Calculated properties

gaseous ReO(OH)⁺, quartet, cation of: hydroxooxorhenium by ωB97X-D3(BJ) → shortest Re-O distance (center to ligand) 1.651 Å, longest Re-O distance (center to ligand) 1.810 Å, O-Re-O angle 141 degrees